Within r²SCAN+rVV10, a regular Si-Si bond near the interface of SiO2 on relaxed Si0.25Ge0.75(001) (0.7 Å into the Si0.25Ge0.75 from interface 2, total charge 0, reaction: Si-Si + H2O → Si-OH + H-Si) (remark: one path at one site in one model; the bonds that change differ from those named; not checked against measurements) is found to have an energy of the transition state with respect to the neutral site plus free H2O of 1.54 eV and an E_FS − E(site⁰) − E(H2O, gas) of 0.01 eV.
Within HISS, a regular Al-O bond in the near-interface region of Al2O3 on the (001) surface of Ge (0.9 Å into the amorphous Al2O3 from interface 1, the upper (001) face of Ge against Al2O3, total charge 0, reaction: Al-O + H2O → Al-OH + H-O) (remark: one path at one site in one model; an end point may not be fully relaxed; more than one step, with one saddle converged; not checked against measurements) is found to have an energy of the transition state with respect to the neutral site plus free H2O of 0.22 eV.
an O vacancy near the interface of HfO2/SiO2 on Si(110) (0.5 Å into the amorphous SiO2 from interface 1, the upper (110) face of Si against SiO2, total charge 0, reaction: Si-Si + H2O → Si-OH + H-Si) was studied in r²SCAN+rVV10 (remark: one path at one site in one model; more than one step, with one saddle converged; not checked against measurements), where its energy of the transition state with respect to the neutral site plus free H2O equals 2.61 eV.